Compound & Symmetry & System & Functional & Atomic volume [A^3/atom] \\
\hline
O$_{4}$PtRu & Cmmm & external pressure of 2 GPa & WC & 11 \\
HfO$_{8}$P$_{2}$Sr & P$\bar{3}$ & - & HISS+SOC & 14 \\
CdPbSeTe & P3m1 & external pressure of 3 GPa & r²SCAN+D3(BJ) & 31 \\
Ca$_{2}$O$_{8}$Ti$_{3}$ & C2/m & external pressure of 15 GPa & GGA-PBEsol & 11 \\
Hf4InGa & C2/m & - & MACE-MPA-0 (machine-learned potential) & 21 \\
RbTlCuAuI4 & C2 & - & GGA-PBEsol & 37 \\
Ga3AsSb2 & P3m1 & at 2 GPa & DFT-LDA & 25 \\
MgAl & P4/mmm & - & r²SCAN & 19 \\
AlMoNb$_{2}$ & P4$_{2}$/mmc & - & HSE & 16 \\
Ba$_{2}$Se$_{4}$Si & P2$_{1}$/m & - & SevenNet-l3i5 (machine-learned potential) & 32 \\
As$_{2}$CaLaNi$_{2}$ & P$\bar{3}$m1 & - & r²SCAN+rVV10 & 20 \\
CaCu$_{2}$InS$_{4}$ & I$\bar{4}$2m & - & GGA-PBEsol & 19 \\